## W3Zn2CdIn6 (Fmmm), lattice parameters set to W3Zn2CdAl6 values
GGA-PBEsol results
wavenumber of the lowest-lying optical phonon at the Brillouin zone centre (negative if imaginary): 66.17 cm-1

## KHBr2 (R-3m)
r²SCAN+D3(BJ) results
harmonic average of the effective mass of holes over crystal directions: 1.438 m_0

## Mg2TiGeO6 (C2/m)
r²SCAN+D3(BJ)-ATM results
calculated smallest direct gap: 2.852 eV

## Cs2KInCl6 (R-3)
TPSSh results
calculated bandgap energy: 4.8 eV

## Rb2YScS4 (P2/m)
GGA-PBEsol results
remark: without LO-TO splitting
highest optical phonon frequency at Γ: 294 cm-1

## Ca3Sc2O6 (I4/mmm), under an applied pressure of 6 GPa
GW (G₀W₀@r²SCAN) results
calculated smallest direct gap: 4.826 eV

## MAX-phase Mo2GaC, (0001) biaxial strain, ε = -1%
LDA (VWN) results
electronic density of states near the Fermi level (within about 0.2 eV): 0.558 states/eV per atom

## Sr2CaNi3Si6 (C2/m)
HSE results
electronic density of states near the Fermi level (within about 0.4 eV): 0.250 states/eV per atom

## MgBePb2P4 (I-4)
GGA-PBEsol results
wavenumber of the lowest-lying optical phonon at the Brillouin zone centre (negative if imaginary): 59.12 cm-1

## V6N (P-31m)
r²SCAN results
calculated density: 6.128 g cm⁻³
average nearest-neighbor distance: 1.968 Å
lattice parameter along the a axis: 4.653 Å
c-axis lattice parameter: 4.619 Å
mean first-shell distance at the V site: 1.968 Å

## Ni2TiAl (Fm-3m)
r²SCAN results
remark: without LO-TO splitting
highest optical phonon frequency at Γ: 331 cm-1

## copper germanium sulfide (Cu2GeS3) (Imm2)
GGA-PBEsol results
atomic volume: 18 Å³/atom

## Ba2Au2CoO2Se2 (I4/mmm)
PET-OMat-S (machine-learned potential) results
remark: without LO-TO splitting
highest optical phonon frequency at Γ: 351 cm-1

## Cd2BN2Cl (C2/c)
PBEsol0 results
θD from elastic constants: 252.5 K

## Ra2BaSr3Se6 (Cm)
PET-MAD-S 1.6 (machine-learned potential) results
bulk elastic modulus: 39 GPa

## LaMg4Ge3 (P4/mmm)
GGA-PBEsol results
elastic tensor component C33: 94.46 GPa
elastic tensor component C44: 24.45 GPa
Poisson's ratio νH in the Hill approximation: 0.274
longitudinal wave speed cL in a polycrystal: 4.842 km s⁻¹
transverse wave speed cT in a polycrystalline solid: 2.700 km s⁻¹
θD from elastic constants: 321.2 K